Crystal	Symmetry	Case	Functional	Result
PbVO3Cl	C2/m	(001) surface plane	r2SCAN+rVV10	semilocal ionisation potential IP = E_vac − EV 7.19 eV; electron affinity Eea calculated with a semilocal XC functional 5.28 eV
niningerite (MgS)	-	-	hybrid DFT (HSE06)	calculated lowest direct bandgap 4.89 eV